## La$_{2}$ScAlO$_{6}$ in P4/mmm, at 4 gigapascals
mBJ results
remark: doubtful
orientationally averaged effective hole mass (harmonic average): 0.854 m_0

## B2 MgSc
PBEsol results
DOS within ~0.2 eV of E$_{F}$: 1.214 states/eV per atom
mean Fermi velocity ⟨v$_{F}$⟩: 3.086 10⁵ m/s

## ordered AsSbSe$_{0.5}$Te$_{2.5}$ in R3m
PBE+D3(BJ) results
volumetric mass density: 6.514 g/cc
mean NN distance: 2.909 Å
lattice constant a: 4.111 Å
cell length c: 58.02 Å
average of the 6 shortest interatomic distances from the As site: 2.879 Å

## ordered PbS$_{0.25}$Se$_{0.5}$Te$_{0.25}$ in R3m, (0001)-plane biaxial strain: +1%
LDA results
electron band mass: 0.12 m_0